DFT results

* Ti(N(CH3)2)2(NH3)Cl2 adsorbed on N/Ti-terminated TiN(100): optB88-vdW//rev-vdW-DF2 (remark: the same calculation in rev-vdW-DF2 missed its lab check) formation energy E<sub>f</sub> with respect to solid titanium and gaseous CH<sub>4</sub>, NH<sub>3</sub>, HCl and H<sub>2</sub> -4.83 eV
* isolated surface vacancy on fcc-Rh(111), larger supercell (150 sites), unreconstructed surface: GGA-PBEsol (remark: not checked against measurements) E<sub>f</sub> (relative to bulk) 1.48 eV
* MoO2(acac) adsorbed on Mo(111), acac: acetylacetonate: RPBE//rev-vdW-DF2 (remark: the same calculation in rev-vdW-DF2 missed its lab check) E<sub>form</sub> using solid Mo and CH<sub>4</sub>, H<sub>2</sub>O and H<sub>2</sub> gases as references 3.08 eV
* CHCHCHCC adsorbed on Al-terminated θ-CuAl2(001): rev-vdW-DF2 (remark: this method missed its lab check) formation energy relative to CH<sub>4</sub>(g) and H<sub>2</sub>(g) 6.25 eV
* peroxide state of self-trapped holes (charge +2) in amorphous In-Ga oxide with cation ratio In:Ga = 2:1, on atoms within a few Å of an O site at the VBM, initially bonded to Ga (1.86 Å), Ga (1.87 Å) and In (2.15 Å), E<sub>F</sub> at the CBM, relative to the defect-free film: r²SCAN (remark: a learned potential made the glass; not checked against measurements, and a related check on crystals missed; one site in one model) charged-state formation energy (q = +2) 2.42 eV
* CH3CH(C)NCHCNCCH adsorbed on Ni(111): r2SCAN+rVV10//rev-vdW-DF2 (remark: the same calculation in rev-vdW-DF2 missed its lab check) formation energy relative to CH<sub>4</sub>(g), NH<sub>3</sub>(g) and H<sub>2</sub>(g) 10.66 eV
* one added water molecule (whole or as two hydroxyls) in amorphous In-Zn oxide (In:Zn = 1:1), at a site beside a void where it rests at charge 0 as two hydroxyls, with O bonded to Zn at 1.91 Å, Zn at 2.03 Å, In at 2.34 Å, and O bonded to Zn at 1.97 Å, In at 2.23 Å, Zn at 2.29 Å, Fermi level at the conduction band minimum, against water vapour: DD-PBE0 (remark: a learned potential made the glass; not checked against measurements, and a related check on crystals missed; without dispersion; one site in one model) charged-state formation energy (q = 0) -0.97 eV
* Nb(N(CH3)2)3 adsorbed on Si-terminated NbSi2(10-12): rev-vdW-DF2 (remark: this method missed its lab check) E<sub>form</sub> using solid Nb and CH<sub>4</sub>, NH<sub>3</sub> and H<sub>2</sub> gases as references 2.42 eV